| crystal | symmetry | theory | result |
|---|---|---|---|
| tetragonal NaLi2AlF6 | I41/acd, #142 | DFT (r2SCAN) | calculated lowest direct bandgap 8.38 eV |
| triclinic HP2O2F3 | P-1, #2 | r²SCAN+D4 | calculated lowest direct bandgap 4.65 eV |
| monoclinic Pd2S3Br | C2/m, #12 | hybrid DFT (HSE06) | calculated lowest direct bandgap 1.47 eV |
| orthorhombic iron oxychloride (FeOCl) | Pmmn, #59 | DFT (r2SCAN) | calculated lowest direct bandgap 1.41 eV |
| ZrICl2 | Amm2 | hybrid DFT (HSE06) | calculated lowest direct bandgap 1.09 eV |
| rhombohedral Ba2Cd2P2Te | R-3m, #166 | hybrid DFT (HSE06) | calculated lowest direct bandgap 1.37 eV |
| hexagonal LiMgP | P63mc, #186 | r²SCANh | calculated lowest direct bandgap 3.17 eV; mass per unit volume 1.91 g/cc; E_hull (compound itself excluded from the hull) 103 meV/atom |
| tetragonal Cs2TaOF5 | I4mm, #107 | hybrid DFT (HSE06) | calculated lowest direct bandgap 6.91 eV |